Relaxed structures from a DFT study of an O vacancy near the interface of Al2O3 on Ge(001)

They can include metastable forms and reference structures, such as a clean host or a free molecule. Learned potentials proposed many of the starting structures, and made any amorphous part.

A periodic cell (Al52Ge96H4O89, charge -1, net moment 1 μB), relaxed in HSE06:
241
Lattice="11.3521 0 0 0 11.3521 0 0.9681 0.4424 29.8057" pbc="T T T"
Ge 4.147 4.033 0.092
O 8.536 8.725 0.082
Ge 5.008 10.488 0.495
Ge 2.211 1.918 0.584
Ge 7.401 1.434 0.701
Ge 10.618 4.801 0.768
Ge 1.075 6.504 0.813
Ge 7.479 7.412 0.82
Ge 9.875 9.707 0.878
Ge 5.796 2.956 1.785
Ge 3.1 5.6 1.83
Ge 3.282 0.161 1.945
Ge 0.334 2.932 1.92
Ge 5.848 8.726 2.022
Ge 8.827 5.777 2.088
Ge 0.206 8.42 2.082
Ge 8.741 0.064 2.184
Ge 7.254 4.329 3.3
Ge 4.425 7.15 3.284
Ge 1.728 10.016 3.271
Ge 4.602 1.545 3.45
Ge 10.266 1.525 3.396
Ge 1.754 4.278 3.434
Ge 10.149 7.172 3.616
Ge 7.335 9.974 3.551
Ge 0.339 0.086 4.781
Ge 8.743 2.933 4.753
Ge 5.909 5.795 4.752
Ge 3.066 8.576 4.766
Ge 5.953 0.105 4.891
Ge 3.144 2.902 4.875
Ge 0.299 5.696 4.854
Ge 8.757 8.607 4.979
Ge 10.175 4.319 6.228
Ge 4.541 4.375 6.243
Ge 4.494 10.002 6.216
Ge 1.715 1.488 6.273
Ge 7.388 1.526 6.271
Ge 1.674 7.177 6.252
Ge 7.31 7.154 6.287
Ge 10.24 10.063 6.261
Ge 8.819 0.119 7.688
Ge 0.251 2.919 7.653
Ge 5.954 2.954 7.67
Ge 8.784 5.749 7.663
Ge 3.115 5.775 7.667
Ge 0.264 8.604 7.674
Ge 5.915 8.62 7.668
Ge 3.124 11.416 7.677
Ge 4.54 1.51 9.094
Ge 10.219 1.532 9.118
Ge 7.388 4.345 9.094
Ge 1.679 4.354 9.082
Ge 4.513 7.207 9.088
Ge 10.186 7.184 9.105
Ge 1.687 10.023 9.079
Ge 7.364 10.038 9.085
Ge 3.07 2.9 10.505
Ge 8.79 2.938 10.531
Ge 5.973 5.801 10.457
Ge 11.633 5.783 10.534
Ge 3.084 8.614 10.495
Ge 8.767 8.616 10.525
Ge 5.993 11.487 10.536
Ge 11.661 11.466 10.493
Ge 4.541 4.369 11.808
Ge 10.237 4.322 11.949
Ge 4.496 10.055 11.869
Ge 10.214 10.089 11.877
Ge 1.669 1.497 12.007
Ge 7.421 1.54 12.013
Ge 1.68 7.248 11.97
Ge 7.333 7.188 11.954
Ge 3.162 5.757 13.249
Ge 5.921 3.032 13.303
Ge 8.817 5.761 13.324
Ge 5.858 8.651 13.302
Ge 11.613 8.754 13.353
Ge 3.132 11.417 13.39
Ge 8.943 11.497 13.411
Ge 11.539 2.847 13.46
Ge 1.785 4.304 14.642
Ge 7.341 10.085 14.599
Ge 4.634 1.492 14.723
Ge 10.175 7.298 14.685
Ge 7.434 4.317 14.779
Ge 4.462 7.19 14.75
Ge 1.638 10.146 14.92
Ge 10.115 1.607 15.151
Ge 11.762 5.889 15.839
Ge 6.446 0.503 15.971
Ge 6.253 6.06 16.001
Ge 8.545 8.576 16.032
Ge 3.094 2.791 16.11
Ge 2.78 8.356 16.155
Ge 7.934 2.478 16.375
Ge 0.57 0.439 16.566
O 7.448 7.251 16.677
O 1.496 7.067 16.824
H 11.048 5.211 17.024
O 1.762 1.911 17.094
O 6.381 3.158 17.383
O 9.098 9.492 17.38
H 5.936 11.5 17.355
O 3.603 9.111 17.461
O 3.574 3.55 17.648
O 5.776 5.859 17.729
O 8.711 2.348 18.055
O 11.709 10.999 18.081
O 6.483 9.166 18.211
Al 5.252 4.231 18.403
Al 1.848 3.16 18.579
Al 0.992 6.77 18.589
Al 6.603 7.362 18.553
Al 4.789 9.186 18.692
O 1.691 5.105 18.813
Al 7.058 2.427 18.976
O 11.417 3.076 18.986
Al 8.36 9.376 18.991
O 5.804 1.276 19.202
O 1.268 8.337 19.186
O 10.756 6.219 19.333
O 8.146 7.583 19.393
Al 11.704 9.792 19.385
Al 9.87 2.24 19.544
O 5.065 7.695 19.586
O 6.603 3.959 19.737
O 4.368 4.789 19.829
O 10.072 9.17 19.834
O 4.465 10.417 19.916
Al 11.209 4.593 20.034
O 7.73 10.669 20.045
O 2.493 3.028 20.233
Al 6.045 11.298 20.204
O 8.12 1.908 20.346
Al 2.713 4.944 20.335
Al 9.796 7.447 20.333
O 10.274 0.724 20.57
O 9.773 3.758 20.68
O 1.366 10.719 20.695
Al 5.628 4.448 21.139
O 2.964 6.591 21.094
Al 3.109 10.508 21.08
O 1.069 4.982 21.28
Al 4.533 7.521 21.281
Al 8.544 0.337 21.359
Al 8.41 3.141 21.607
Al 11.632 0.463 21.665
O 5.666 6.148 21.694
O 11.175 7.388 21.722
O 8.788 6.994 21.82
Al 2.732 2.414 21.883
Al 1.402 6.623 21.932
O 3.47 0.683 22.002
O 3.52 9.026 21.994
O 6.29 11.552 21.972
O 4.571 3.321 22.062
O 6.268 8.535 22.101
O 0.988 1.909 22.344
O 7.269 4.237 22.336
Al 7.084 6.999 22.281
O 8.812 1.7 22.58
O 8.514 10.363 22.681
Al 4.934 0.635 23.04
Al 10.048 7.121 23.062
Al 6.778 9.883 23.114
O 11.294 10.916 23.171
O 2.591 3.272 23.509
O 1.717 6.707 23.591
Al 3.864 9.122 23.749
Al 4.315 3.479 23.81
O 5.131 10.414 23.841
O 7.406 6.462 23.949
Al 9.779 10.276 23.973
Al 0.918 2.708 24.08
Al 7.126 4.607 24.101
O 10.391 5.801 24.232
O 10.013 8.481 24.175
O 4.852 1.85 24.302
Al 8.877 1.863 24.296
O 4.463 7.635 24.301
O 10.311 2.915 24.429
O 5.315 4.801 24.509
O 7.386 2.793 24.572
O 2.607 10.061 24.644
Al 1.062 10.954 24.59
Al 12.132 5.942 24.736
O 7.143 9.14 24.834
O 9.044 11.59 24.988
O 1.33 1.268 25.096
O 0.879 4.26 25.204
Al 9.95 4.412 25.399
Al 4.913 6.399 25.376
Al 7.648 7.489 25.373
O 11.23 10.089 25.591
O 8.173 4.736 25.668
Al 10.711 8.291 25.942
Al 5.194 1.485 26.048
O 12.006 7.017 26.134
O 6.598 0.397 26.169
Al 7.322 3.27 26.336
Al 6.435 9.996 26.279
O 6.333 6.9 26.44
O 9.045 7.666 26.409
Al 3.26 10.187 26.379
O 3.737 0.615 26.463
O 3.708 5.966 26.587
O 2.777 3.134 26.689
Al 8.416 11.692 26.723
Al 2.151 1.473 26.844
O 5.674 2.994 26.804
O 8.533 2.161 26.888
O 4.888 9.622 26.937
Al 0.909 3.862 26.988
O 2.754 8.553 26.959
O 10.453 4.071 27.058
O 1.706 11.002 27.246
Al 2.115 6.901 27.257
O 7.932 9.986 27.316
O 11.945 2.201 27.534
Al 3.465 4.474 27.505
Al 11.282 10.59 27.457
O 10.001 0.409 27.572
O 10.707 8.931 27.653
Al 10.14 2.285 27.792
O 1.791 5.138 27.851
Al 8.98 8.686 27.959
Al 6.405 6.784 28.261
Al 3.858 8.613 28.44
O 6.383 5.141 28.823
O 7.981 7.487 28.89
H 5.588 10.402 28.947
O 2.653 1.383 28.982
O 2.474 7.374 28.966
O 5.196 7.707 29.007
Al 2.151 11.07 29.025
H 10.997 4.984 29.199
O 11.784 10.793 29.32
O 9.549 2.563 29.435
O 3.305 9.931 29.453
O 7.278 0.687 29.735

A periodic cell (Al52Ge96H4O89, charge -2), relaxed in HSE06:
241
Lattice="11.3521 0 0 0 11.3521 0 0.9681 0.4424 29.8057" pbc="T T T"
Ge 2.257 2.094 0.375
Ge 4.898 10.528 0.476
Ge 4.75 4.819 0.638
Ge 7.378 1.385 0.674
Ge 6.652 6.648 0.724
Ge 9.629 9.565 0.743
Ge 10.473 4.676 0.848
Ge 0.87 6.422 0.947
Ge 3.141 0.263 1.876
Ge 0.293 2.792 1.883
Ge 5.882 2.945 1.881
Ge 5.777 8.641 1.875
Ge 8.617 5.738 2.014
Ge 2.932 5.682 2.067
Ge 11.376 8.431 2.068
Ge 8.684 11.331 2.147
Ge 1.631 10.036 3.224
Ge 4.5 1.545 3.426
Ge 10.173 1.487 3.389
Ge 7.253 4.302 3.429
Ge 4.333 7.265 3.374
Ge 1.607 4.177 3.476
Ge 7.218 9.91 3.468
Ge 9.97 7.142 3.557
Ge 5.872 0.079 4.834
Ge 8.704 2.88 4.823
Ge 0.166 5.69 4.819
Ge 5.826 5.807 4.773
Ge 2.945 8.643 4.812
Ge 0.253 11.419 4.776
Ge 3.081 2.888 4.907
Ge 8.647 8.597 4.956
Ge 1.57 7.166 6.233
Ge 4.424 10.031 6.232
Ge 10.158 10.038 6.248
Ge 1.643 1.463 6.281
Ge 7.306 1.472 6.272
Ge 10.122 4.305 6.258
Ge 4.472 4.377 6.258
Ge 7.239 7.153 6.306
Ge 5.897 2.941 7.666
Ge 11.566 2.918 7.671
Ge 8.727 5.749 7.676
Ge 3.038 5.784 7.661
Ge 5.851 8.632 7.675
Ge 11.54 8.593 7.676
Ge 3.068 11.428 7.703
Ge 8.759 11.449 7.693
Ge 4.493 1.518 9.114
Ge 10.171 1.521 9.115
Ge 7.339 4.332 9.095
Ge 1.636 4.354 9.099
Ge 4.455 7.209 9.084
Ge 10.136 7.177 9.124
Ge 1.635 10.01 9.078
Ge 7.317 10.031 9.103
Ge 3.04 2.916 10.524
Ge 8.759 2.938 10.533
Ge 5.932 5.805 10.451
Ge 3.047 8.618 10.501
Ge 8.732 8.617 10.541
Ge 5.959 11.494 10.548
Ge 11.628 11.467 10.494
Ge 11.602 5.788 10.551
Ge 4.518 4.379 11.822
Ge 4.469 10.055 11.877
Ge 10.202 10.084 11.885
Ge 1.645 1.498 12.012
Ge 7.403 1.544 12.021
Ge 10.208 4.322 11.957
Ge 1.668 7.248 11.986
Ge 7.303 7.187 11.957
Ge 5.916 3.05 13.306
Ge 3.16 5.773 13.276
Ge 8.8 5.773 13.329
Ge 5.844 8.656 13.31
Ge 11.621 8.763 13.367
Ge 3.122 11.428 13.4
Ge 8.939 11.498 13.409
Ge 11.532 2.859 13.467
Ge 7.345 10.085 14.597
Ge 4.646 1.499 14.72
Ge 1.783 4.312 14.661
Ge 10.184 7.305 14.684
Ge 7.419 4.339 14.786
Ge 4.476 7.197 14.783
Ge 1.655 10.15 14.946
Ge 10.133 1.597 15.149
Ge 11.762 5.9 15.862
Ge 6.464 0.512 15.966
Ge 8.557 8.577 16.028
Ge 3.118 2.801 16.113
Ge 6.283 6.092 16.052
Ge 2.808 8.366 16.194
Ge 7.976 2.494 16.344
Ge 0.607 0.452 16.587
O 7.526 7.228 16.663
O 1.503 7.082 16.836
H 11.052 5.222 17.047
O 1.811 1.912 17.108
O 6.453 3.253 17.349
H 5.928 11.445 17.316
O 9.111 9.49 17.377
O 3.631 9.063 17.526
O 3.612 3.569 17.649
O 5.788 5.916 17.782
O 8.789 2.405 18.011
O 11.757 11.008 18.098
O 6.477 9.11 18.252
Al 5.299 4.254 18.415
Al 1.927 3.19 18.601
Al 1.055 6.805 18.613
Al 6.579 7.356 18.723
Al 4.79 9.151 18.793
Al 7.155 2.497 18.933
O 1.767 5.149 18.851
O 11.496 3.116 18.968
Al 8.406 9.36 18.997
O 5.901 1.33 19.051
O 1.337 8.367 19.211
O 10.826 6.245 19.344
O 8.185 7.579 19.448
Al 11.77 9.82 19.424
Al 9.956 2.265 19.527
O 6.666 4 19.715
O 5.082 7.714 19.759
O 10.13 9.169 19.832
O 4.418 4.763 19.861
O 4.521 10.481 19.924
Al 11.303 4.625 20.038
O 7.783 10.7 19.977
Al 6.107 11.377 20.091
O 8.217 1.974 20.301
O 2.539 3.054 20.263
Al 2.78 4.99 20.385
Al 9.882 7.456 20.355
O 10.341 0.751 20.544
O 9.877 3.786 20.676
O 1.433 10.742 20.733
Al 5.703 4.425 21.144
O 3.063 6.593 21.21
Al 3.192 10.532 21.151
Al 8.512 0.396 21.336
O 1.132 5.02 21.307
Al 8.529 3.159 21.599
Al 4.615 7.56 21.562
Al 11.665 0.481 21.679
O 5.761 6.102 21.715
O 6.48 0.495 21.776
O 8.923 6.924 21.828
O 11.277 7.429 21.755
Al 2.776 2.398 21.891
O 3.578 0.735 21.99
Al 1.491 6.647 21.998
O 6.443 8.478 22.04
O 4.713 3.237 22.077
O 3.637 9.125 22.108
Al 7.213 6.918 22.236
O 7.376 4.241 22.308
O 1.051 1.905 22.384
O 8.937 1.724 22.562
O 8.601 10.384 22.622
Al 5.142 0.782 22.9
Al 10.16 7.098 23.089
Al 6.956 9.79 23.052
O 11.334 10.944 23.192
O 2.667 3.296 23.494
O 5.401 10.522 23.586
O 1.763 6.697 23.662
Al 4.386 3.444 23.805
O 7.508 6.412 23.919
O 4.561 7.551 23.883
Al 4.122 9.259 23.938
Al 9.837 10.263 23.965
Al 1.012 2.713 24.131
Al 7.191 4.591 24.064
O 10.058 8.464 24.189
O 4.888 1.819 24.325
Al 8.963 1.856 24.286
O 10.473 5.789 24.293
O 7.442 2.774 24.499
O 10.388 2.92 24.469
O 5.37 4.783 24.458
O 2.628 10.089 24.643
Al 1.1 10.984 24.615
O 7.311 9.078 24.712
Al 0.855 5.929 24.816
O 9.058 11.565 24.961
Al 4.878 6.421 25.144
O 1.423 1.287 25.153
O 1.01 4.247 25.265
Al 7.714 7.43 25.344
Al 9.995 4.409 25.44
O 11.253 10.089 25.595
O 8.206 4.706 25.667
O 4.83 9.51 25.852
Al 10.696 8.274 25.977
Al 6.483 9.98 26.033
Al 5.211 1.462 26.067
Al 7.367 3.212 26.25
O 12.069 7.056 26.184
O 6.622 11.737 26.163
O 6.25 6.915 26.269
O 3.685 6.053 26.411
O 9.058 7.586 26.433
Al 3.258 10.181 26.353
O 3.81 0.559 26.609
Al 8.428 11.653 26.703
O 8.603 2.148 26.797
O 5.746 2.981 26.78
O 2.933 3.152 26.845
Al 2.239 1.482 27
Al 1.037 3.886 27.055
O 10.538 4.105 27.087
O 2.834 8.638 27.187
O 7.877 9.911 27.229
Al 2.167 6.916 27.282
O 1.696 10.98 27.285
Al 3.702 4.589 27.512
Al 11.257 10.565 27.45
O 9.998 0.41 27.555
O 11.988 2.229 27.562
O 10.645 8.924 27.654
Al 10.175 2.291 27.769
O 1.959 5.171 27.881
Al 6.032 6.868 28.032
Al 8.895 8.621 28.051
O 5.221 5.269 28.583
O 7.701 7.284 28.696
Al 3.518 8.596 28.834
O 2.607 1.337 28.949
O 5.11 8.026 28.861
H 5.413 10.526 28.9
O 2.311 7.326 29.093
Al 2.01 11.083 29.095
H 11.041 4.976 29.193
O 11.659 10.778 29.316
O 9.468 2.572 29.38
O 7.18 0.717 29.704
O 9.265 9.131 29.796
O 3.09 9.965 29.763

A periodic cell (Al52Ge96H4O89, charge -2), relaxed in HSE06:
241
Lattice="11.3521 0 0 0 11.3521 0 0.9681 0.4424 29.8057" pbc="T T T"
O 8.533 8.76 0.103
Ge 3.838 3.797 0.164
Ge 4.995 10.498 0.519
Ge 7.416 1.446 0.719
Ge 2.192 1.891 0.704
Ge 10.62 4.767 0.748
Ge 1.081 6.464 0.784
Ge 7.481 7.419 0.797
Ge 9.894 9.723 0.877
Ge 5.759 2.972 1.723
Ge 3.017 5.478 1.881
Ge 3.264 0.136 2.009
Ge 0.285 2.889 1.951
Ge 5.826 8.693 2.014
Ge 8.821 5.763 2.056
Ge 0.212 8.392 2.061
Ge 8.723 0.046 2.204
Ge 7.229 4.323 3.271
Ge 4.394 7.089 3.257
Ge 1.717 9.979 3.291
Ge 10.229 1.506 3.429
Ge 4.612 1.553 3.45
Ge 1.659 4.245 3.499
Ge 10.133 7.16 3.597
Ge 7.304 9.948 3.552
Ge 5.892 5.775 4.746
Ge 8.7 2.922 4.755
Ge 3.05 8.526 4.761
Ge 0.323 11.416 4.791
Ge 5.934 0.092 4.896
Ge 3.122 2.884 4.88
Ge 0.239 5.69 4.89
Ge 8.739 8.588 4.971
Ge 10.125 4.304 6.247
Ge 4.521 4.36 6.243
Ge 4.471 9.977 6.209
Ge 1.7 1.468 6.282
Ge 7.365 1.51 6.282
Ge 7.291 7.138 6.284
Ge 1.652 7.157 6.264
Ge 10.219 10.044 6.264
Ge 5.93 2.941 7.676
Ge 11.581 2.906 7.653
Ge 8.749 5.738 7.681
Ge 3.099 5.761 7.673
Ge 5.899 8.609 7.666
Ge 11.598 8.592 7.683
Ge 3.106 11.392 7.681
Ge 8.805 11.46 7.692
Ge 4.52 1.495 9.098
Ge 10.203 1.522 9.125
Ge 1.659 4.341 9.085
Ge 7.359 4.333 9.108
Ge 4.496 7.199 9.091
Ge 10.166 7.172 9.111
Ge 1.667 10.012 9.09
Ge 7.347 10.028 9.088
Ge 3.052 2.89 10.509
Ge 8.774 2.931 10.538
Ge 5.951 5.795 10.469
Ge 11.618 5.775 10.539
Ge 3.07 8.606 10.501
Ge 8.752 8.61 10.53
Ge 5.979 11.48 10.541
Ge 11.646 11.46 10.503
Ge 4.521 4.362 11.815
Ge 4.483 10.05 11.874
Ge 10.198 10.084 11.885
Ge 1.655 1.492 12.015
Ge 7.406 1.535 12.021
Ge 10.222 4.317 11.955
Ge 1.666 7.242 11.975
Ge 7.318 7.184 11.96
Ge 5.909 3.031 13.309
Ge 3.148 5.755 13.258
Ge 8.807 5.762 13.331
Ge 5.847 8.649 13.309
Ge 11.604 8.752 13.359
Ge 3.122 11.414 13.397
Ge 8.931 11.496 13.418
Ge 11.527 2.846 13.467
Ge 7.329 10.086 14.607
Ge 4.624 1.491 14.73
Ge 1.771 4.306 14.652
Ge 10.166 7.3 14.694
Ge 7.42 4.322 14.784
Ge 4.45 7.191 14.758
Ge 1.626 10.149 14.926
Ge 10.102 1.613 15.158
Ge 11.751 5.893 15.853
Ge 6.435 0.503 15.981
Ge 6.247 6.071 16.012
Ge 8.537 8.583 16.041
Ge 3.088 2.797 16.115
Ge 2.771 8.362 16.163
Ge 7.914 2.487 16.385
Ge 0.564 0.452 16.57
O 7.448 7.254 16.679
O 1.487 7.074 16.829
H 11.037 5.214 17.036
O 1.756 1.921 17.096
O 6.377 3.173 17.377
O 9.093 9.506 17.382
H 5.922 11.508 17.365
O 3.61 9.118 17.457
O 3.571 3.561 17.647
O 5.769 5.876 17.737
O 8.708 2.362 18.056
O 11.709 11.006 18.078
O 6.479 9.172 18.215
Al 5.249 4.246 18.414
Al 1.844 3.185 18.585
Al 0.998 6.787 18.605
Al 6.593 7.374 18.582
Al 4.785 9.199 18.701
O 1.703 5.126 18.818
Al 7.063 2.445 18.985
O 11.413 3.101 18.981
Al 8.366 9.384 19.001
O 5.819 1.281 19.182
O 1.276 8.361 19.179
O 10.762 6.236 19.341
O 8.149 7.594 19.395
Al 11.706 9.811 19.396
Al 9.869 2.257 19.555
O 5.056 7.716 19.603
O 6.597 3.978 19.721
O 4.369 4.805 19.835
O 10.077 9.18 19.835
O 4.465 10.445 19.906
Al 11.209 4.61 20.046
O 7.737 10.682 20.05
O 2.489 3.042 20.23
Al 6.053 11.316 20.205
O 8.12 1.931 20.356
Al 2.721 4.962 20.35
Al 9.806 7.461 20.352
O 10.277 0.729 20.552
O 9.777 3.772 20.684
O 1.363 10.739 20.697
O 2.968 6.605 21.118
Al 3.109 10.537 21.075
Al 5.652 4.461 21.152
O 1.072 4.997 21.284
Al 4.542 7.54 21.315
Al 8.549 0.354 21.373
Al 8.424 3.154 21.635
Al 11.616 0.474 21.677
O 5.678 6.167 21.678
O 11.183 7.402 21.737
O 8.804 7.011 21.821
Al 2.723 2.424 21.88
O 3.474 0.701 21.999
O 4.574 3.322 22.039
Al 1.406 6.631 21.96
O 3.52 9.059 21.981
O 6.298 11.586 21.964
O 6.295 8.548 22.102
O 0.98 1.921 22.338
O 7.272 4.264 22.318
Al 7.099 6.993 22.291
O 8.876 1.709 22.571
O 8.52 10.398 22.705
Al 4.944 0.668 23.039
Al 10.05 7.136 23.087
Al 6.789 9.9 23.121
O 11.284 10.921 23.176
O 2.585 3.295 23.484
O 1.708 6.722 23.618
Al 3.867 9.152 23.734
Al 4.313 3.506 23.782
O 5.136 10.439 23.827
O 7.445 6.467 23.942
Al 9.763 10.322 24.037
Al 0.911 2.723 24.086
Al 7.145 4.526 24.153
O 4.478 7.639 24.189
O 10.008 8.502 24.197
O 4.82 1.877 24.299
Al 8.826 1.914 24.295
O 10.4 5.815 24.256
O 5.326 4.821 24.446
O 7.353 2.787 24.521
O 10.309 2.918 24.452
Al 1.068 10.94 24.581
O 2.613 10.048 24.663
Al 12.132 5.95 24.771
O 7.172 9.207 24.836
O 9.005 11.662 25.034
O 1.335 1.254 25.069
O 0.891 4.261 25.205
Al 4.954 6.428 25.287
Al 7.688 7.536 25.329
Al 9.948 4.405 25.429
O 11.211 10.126 25.594
O 8.196 4.744 25.674
Al 5.19 1.575 26.039
Al 10.736 8.303 25.98
O 6.561 0.474 26.23
O 12.032 7.012 26.183
O 6.345 6.973 26.335
Al 6.468 10.055 26.3
O 9.049 7.718 26.422
Al 3.299 10.15 26.408
O 3.768 0.599 26.461
O 3.795 5.878 26.486
O 2.795 3.071 26.578
Al 8.356 0.499 26.776
Al 2.157 1.437 26.781
O 5.457 3.187 26.813
Al 7.265 3.739 26.943
O 2.869 8.455 26.916
Al 1.02 3.843 26.993
O 4.945 9.617 26.974
O 8.377 2.318 27.112
O 10.514 4.068 27.08
O 1.728 10.977 27.248
Al 3.825 4.272 27.281
Al 2.232 6.781 27.252
O 7.946 10.078 27.341
O 11.991 2.188 27.543
Al 11.267 10.666 27.461
O 9.991 0.512 27.551
O 10.7 9.002 27.668
Al 10.149 2.355 27.829
O 1.967 5.056 27.839
Al 8.97 8.751 27.955
Al 6.551 6.617 28.114
O 6.962 4.943 28.18
Al 3.971 8.512 28.401
O 5.255 7.447 28.89
O 8.001 7.52 28.877
O 2.514 7.345 28.96
H 5.582 10.421 28.963
Al 2.206 11.041 29.026
O 2.711 1.353 29.073
H 11.023 4.952 29.168
O 11.809 10.822 29.328
O 3.358 9.858 29.382
O 9.647 2.552 29.529
O 7.279 0.691 29.77
